{"compound": "amorphous In-Ga-Zn oxide (In:Ga:Zn = 1:3:2)", "system": "O atom (bonded to 3 Ga and 1 Zn; 2.92 Å from the defect) at an O vacancy (charge 0; the missing O was bonded to 1 Ga and 3 Zn; nearest metals Zn at 1.2 Å, Ga at 1.4 Å, Zn at 3.0 Å, Zn at 3.2 Å and Ga at 3.2 Å)", "method": "HSE06 on r2SCAN geometries", "remark": "such values missed their lab check; a learned potential made the glass; includes a lasting rearrangement of the glass", "¹⁷O quadrupolar coupling constant C_Q [MHz]": 2.87}
{"compound": "the reaction cyclo[CH(O)CH2CH2CHCHCH2CH2CH]* + O* → cyclo[CCH(O)CH2CH2CHCHCH2CH2]* + OH* on Rh(100)", "method": "rev-vdW-DF2", "remark": "not checked against measurements", "ΔE of reaction with adsorbates at infinite separation [eV]": -0.69}
{"compound": "SnS-type monolayer PbSnSe2 with Sn and Se in the upper half and Pb and Se in the lower half", "system": "polar initial guess, then relaxed", "method": "r2SCAN+rVV10", "remark": "not checked against measurements", "valence-band maximum (VBM) referenced to the upper vacuum level, located 0.83 of the way along Γ→X [eV]": -4.758, "EC − E_vac,top at 0.84 of the Γ→Y path [eV]": -3.398}
{"compound": "SiH3SiH2 adsorbed on Ni/Si-terminated NiSi(111) precovered with 1.9 Me-amd per nm²", "system": "1.54 nm² cell, Me-amd: N,N'-dimethylacetamidinate", "method": "r2SCAN+rVV10//rev-vdW-DF2", "remark": "the same calculation in rev-vdW-DF2 missed its lab check on clean surfaces; the layer rearranges into a higher form than its reference, and a lower one may exist; the search may have missed a lower arrangement of the layer; the clean surface's cell may differ in width", "shift in adsorption energy vs. the clean surface (positive if weaker) [eV]": 0.21}
{"compound": "C2H2* → 2 CH* at the Al/Co-terminated CoAl(110) surface covered beforehand by 4.4 CO per square nanometre", "system": "A = 0.91 nm²", "method": "harmonic transition-state theory on rev-vdW-DF2", "remark": "this method missed its lab check on clean surfaces' barriers", "log10 of the forward rate coefficient in s⁻¹ at 200 °C": -5.3, "log10 of the forward rate coefficient in s⁻¹ at 300 °C": -2.1, "log10 of the forward rate coefficient in s⁻¹ at 400 °C": 0.2, "log10 of the reverse rate constant in s⁻¹ at 300 °C, per site at unit coverages": 3.1}
{"compound": "a-InZnO (In:Zn = 1:2)", "system": "Zn atom (bonded to 5 O at 1.97 to 2.35 Å), melt-quench model no. 3, without defects", "method": "LAK on r2SCAN geometries", "remark": "such values missed their lab check; a learned potential made the glass", "zinc-67 quadrupolar coupling C_Q [MHz]": 25.6}
{"compound": "(110) face of rutile GeO2 without adsorbates", "system": "reaction Ge(HCOO)3* + HCOOH(g) → Ge(HCOO)4* + H* (on O) at a top Ge atom (originally bonded to 5 O), cell area 1.43 nm²", "method": "ωB97M-V//r2SCAN+rVV10", "remark": "not checked against measurements; a state may be metastable; sensitive to the slab's thickness", "ligand uptake energy (negative = exothermic) [eV]": -0.44}
{"compound": "AlN (aluminium nitride)", "system": "Sb_{N}, charge +2, spin 1, about Cs symmetry, nucleus: Al with 3 N at 1.85 to 1.86 Å and 1 Sb at 2.44 Å, 2.44 Å from the atom with the most spin", "method": "r2SCAN on HSE06 geometries", "²⁷Al nuclear quadrupole coupling constant (NQCC) [MHz]": 10.5, "∫(ρ↑ − ρ↓) dV over the atom's Voronoi cell [electrons]": 0.029}
{"compound": "Ti2CN", "space_group": "I4_1/amd, no. 141", "system": "migration of the F interstitial, kick-out configuration with F in place of N at the energy minimum, transport along the fastest axis [001]", "method": "PBEsol + harmonic transition-state theory on rescaled r2SCAN geometries and vibrations", "remark": "not checked against measurements; the lowest interstitial has a host atom off its site, which may take a high barrier to reach; in the undisturbed crystal it would dissolve less, bind to vacancies much more strongly and perhaps move faster; most of the impurity would be trapped at vacancies, so a measured diffusivity would be lower; reaching this path from the most stable site may cost more", "log10 of the diffusion coefficient in m²/s at 100 °C": -44.1, "log10 of the diffusion coefficient in m²/s at 400 °C": -27.7, "log10 of the diffusion coefficient in m²/s at 800 °C": -20.1, "apparent activation energy of the diffusion coefficient at 400 °C [eV]": 2.72, "log10 D0 (D0 in m²/s, T = 400 °C)": -7.3}
{"compound": "single Co adatom on Al(111) with Zn in a quarter of its top layer", "method": "transition-state theory on PBEsol with r2SCAN+rVV10's prefactor", "remark": "not checked against measurements; a lower site may have been missed; the adatom is metastable, as it's lower once it enters or rearranges the surface; functionals disagree on its spin; the added element's arrangement is assumed", "k_hop per path along the easiest direction (T = 25 °C) [s⁻¹]": 520000, "k_hop per path along the easiest direction (T = 100 °C) [s⁻¹]": 1.3e+07, "k_hop per path along the easiest direction (T = 250 °C) [s⁻¹]": 5e+08, "k_hop per path along the easiest direction (T = 400 °C) [s⁻¹]": 3.8e+09}
{"compound": "hydrogen interstitial near the heterointerface of an amorphous HfO2 film on amorphous In2O3", "system": "2.1 Å deep in amorphous HfO2 measured from interface 1, site bonded to 1 O for charge +1 and to 2 Hf + 1 In for charge -1, Fermi level at the VBM of amorphous In2O3, H2 molecules as reservoir", "method": "HISS", "remark": "one site in one model; not converged with the cell's size; its depth differs with its charge; not checked against measurements", "ΔEf, charge state -1 [eV]": 4.34}
{"compound": "amorphous Ga-Zn oxide (Ga:Zn = 1:1)", "system": "Zn atom (bonded to 4 O; 3.62 Å from the defect) at an O vacancy holding one H (charge -1; as H on metal; the missing O was bonded to 1 Ga and 2 Zn; nearest metals Zn at 1.5 Å, Zn at 2.1 Å, Ga at 2.7 Å, Ga at 2.9 Å and Ga at 3.4 Å)", "method": "HSE06 on r2SCAN geometries", "remark": "such values missed their lab check; a learned potential made the glass; metals trap two of the electrons", "zinc-67 quadrupolar coupling C_Q [MHz]": -19.6}
{"compound": "C", "space_group": "Fd-3m", "system": "S on C's site next to S on C's site, charge -1, spin 1/2, about Cs symmetry, nucleus: C with 3 C at 1.50 to 1.52 Å and 1 S at 1.78 Å, 1.78 Å from the atom with the most spin, mean of 2 alike", "method": "r2SCAN on HSE06 geometries", "remark": "in a test radical the isotropic part was over 25% off the all-electron value", "isotropic ¹³C hyperfine coupling constant [MHz]": 25.1, "b(¹³C) (where A∥ = a + 2b) [MHz]": 3.71}
{"compound": "diffusion of the pair of substitutional B and a vacancy on Si sites along the (112)[1-10] symmetric tilt grain boundary in C11b WSi2", "method": "RPBE", "remark": "not checked against measurements", "segregation energy relative to the same defect in bulk WSi2 (negative = favourable) [eV]": -2.93}
{"compound": "pristine (110) face of RuAl", "system": "ordered monolayer of the sulfonic acid C8H18O3S (R-SO3H → RSO3* + ½ H2, R = octyl), areal density 3.19 nm⁻², 2-molecule supercell", "method": "rev-vdW-DF2", "remark": "this kind of calculation missed its lab check; r2SCAN+rVV10's magnetism here may be an artefact", "height of the monolayer's topmost atom above that of the uncoated surface, excluding hydrogen atoms [angstrom]": 9.2}
{"compound": "O vacancy near the amorphous Al2O3/β-Ga2O3(-201) interface", "system": "1.4 angstroms inside the Al2O3 (amorphous) from interface 1", "method": "TASK", "remark": "one site in one model; a metastable level in HSE06; a lower structure may be missing; the same calculation in HSE06 missed its lab check", "ε(+2/+1) − E_VBM(β-Ga2O3) [eV]": 3.59}